Calculated properties

r2SCAN+rVV10 gives the reaction N-H* + SiMe4 → N-SiMe3* + CH4 (first ligand exchange) on β-Si3N4(0001) with respective NH2 and NH surface densities of 6.0 and 6.0 nm⁻² (1.50 nm² cell) a highest occupied level of the slab (before the step, relative to vacuum) of -4.24 eV, a lowest unoccupied level of the slab (before the step, relative to vacuum) of -0.54 eV and a change in the cell's outward dipole (at the transition state, from the surface before the step) of -0.51 e Å.
r2SCAN+rVV10 gives the reaction N-H* + WF6 → N-WF5* + HF (first ligand exchange) on (10-10)-oriented GaN functionalized with a single NH2 at every surface Ga site and a single H at every surface N site (0.99 nm² cell) a highest occupied level of the slab (before the step, relative to vacuum) of -5.08 eV and a lowest unoccupied level of the slab (before the step, relative to vacuum) of -2.52 eV.
r2SCAN+rVV10 gives the reaction O-SiH3* + HCOOH → O-SiH2(O2CH)* + H2 (co-reactant's ligand exchange; following O-H* + SiH3(NiPr2) → O-SiH3* + HNiPr2; the grafted Si is bonded to one O of the surface) on (101) surface of α-cristobalite SiO2 with 4.9 Q³ silanols per nm² (1.63 nm² cell) a highest occupied level of the slab (before the step, relative to vacuum) of -8.12 eV, a lowest unoccupied level of the slab (before the step, relative to vacuum) of -1.52 eV and a change in the cell's outward dipole (at the transition state, from the surface before the step) of 0.10 e Å.
r2SCAN+rVV10 gives the reaction SbH3(g) → SbH2* + H* (dissociative adsorption; SbH2 goes to the Ga atom and H to the P atom) at two bonded surface atoms (bare Ga and bare P) on clean GaP(110) surface (1.25 nm² cell) (remark: its k-points omit Γ, so the gap may be too wide) a highest occupied level of the slab (before the step, relative to vacuum) of -5.79 eV and a lowest unoccupied level of the slab (before the step, relative to vacuum) of -3.92 eV.
r2SCAN+rVV10 predicts that a neutral As atom on Si's site in H-covered 4H-SiC(11-20) (1.07 nm² cell) (remark: its k-points omit Γ, so the gap may be too wide) has a highest occupied level of the slab (with As in the top atomic layer, relative to vacuum) of -4.46 eV, a lowest unoccupied level of the slab (with As in the top atomic layer, relative to vacuum) of -3.18 eV, a highest occupied level of the slab (with As in the second atomic layer, relative to vacuum) of -1.97 eV and a lowest unoccupied level of the slab (with As in the second atomic layer, relative to vacuum) of -1.87 eV.
r2SCAN+rVV10 gives the reaction HCl(g) → Cl* + H* (dissociative adsorption) at the two atoms of one dimer (bare As and bare As) on clean AlAs(001)-c(4×4)β (the dimer is the middle one of its block, 1.28 nm² cell) (remark: its k-points omit Γ, so the gap may be too wide) a highest occupied level of the slab (before the step, relative to vacuum) of -5.33 eV and a lowest unoccupied level of the slab (before the step, relative to vacuum) of -4.15 eV.
r2SCAN+rVV10 predicts that the etch step H(g) → H (on the site's neighbour Si), with none of the surface's bonds parted (the first reaction of H• near the Si-Si back bond of (*Si)2SiH2; once the site has reacted with 1 H2) on H-terminated Si0.5Ge0.5(100)-(2×1) with one H per dimer atom (near the site: one Si that starts bonded to Si at 2.35, Si at 2.36, Si at 2.39 and Ge at 2.41 Å, 1.22 nm² cell) (remark: its k-points omit Γ, so the gap may be too wide; one random arrangement of the alloy) has a highest occupied level of the slab (before the step, relative to vacuum) of -5.07 eV and a lowest unoccupied level of the slab (before the step, relative to vacuum) of -3.31 eV.
r2SCAN+rVV10 predicts that the reaction O-H* + O-Ta(NMe2)4* → (O)2Ta(NMe2)3* + HNMe2 (later ligand exchange; following O-H* + Ta(NMe2)5 → O-Ta(NMe2)4* + HNMe2; the grafted Ta is bonded to two O of the surface) on hydroxylated monoclinic ZrO2(001), with 7.5 bridging OH per nm² (1.07 nm² cell) has a highest occupied level of the slab (before the step, relative to vacuum) of -4.69 eV, a lowest unoccupied level of the slab (before the step, relative to vacuum) of -2.04 eV and a change in the cell's outward dipole (at the transition state, from the surface before the step) of 0.13 e Å.
r2SCAN+rVV10 predicts that the reaction O-H* + SiH3(NiPr2) → O-SiH3* + HNiPr2 (first ligand exchange) on hydroxylated MgO(111), with 13.1 bridging OH per nm² (0.91 nm² cell) has a highest occupied level of the slab (before the step, relative to vacuum) of -3.81 eV, a lowest unoccupied level of the slab (before the step, relative to vacuum) of -0.59 eV, a highest occupied level of the slab (after the step, with any gaseous product gone, relative to vacuum) of -4.57 eV and a lowest unoccupied level of the slab (after the step, with any gaseous product gone, relative to vacuum) of -1.30 eV.
HSE06//r2SCAN+rVV10 gives In0.5Ga0.5As (110) surface, bare before adsorption, with 12.3 × 10¹⁴ Cl atoms/cm² adsorbed (1.46 nm² cell) (remark: a rebuilt layer, which a real surface needn't reach; r2SCAN+rVV10 missed its lab check on level shifts; the alloy is an ordered stand-in) a highest occupied level of the slab (relative to vacuum) of -6.93 eV and a lowest unoccupied level of the slab (relative to vacuum) of -5.51 eV.
r2SCAN+rVV10 predicts that the etch step *YF + HF(g) → *YF-F + H (on 1 O) (HF splitting its H-F bond; once the site has reacted with 1 HF) on bare C-type (bixbyite) Y2O3(111) (1.94 nm² cell) has a highest occupied level of the slab (before the step, relative to vacuum) of -5.57 eV, a lowest unoccupied level of the slab (before the step, relative to vacuum) of -2.07 eV and a change in the cell's outward dipole (with the products adsorbed, from the surface before the step) of -0.39 e Å.
r2SCAN+rVV10 gives the etch step F2(g) → F (on a further Ge) + F (on a further H), with the surface's Ge-Ge and Ge-H parted, which frees HF, with the surface's Ge-Ge formed (the first reaction of F2 near the Ge-Ge back bond of (*Ge)(*GeH)GeF2; once the site has reacted with 1 HF) on Ge(110), with one H on each top Ge atom (1.36 nm² cell) (remark: its k-points omit Γ, so the gap may be too wide) a highest occupied level of the slab (before the step, relative to vacuum) of -5.24 eV and a lowest unoccupied level of the slab (before the step, relative to vacuum) of -3.19 eV.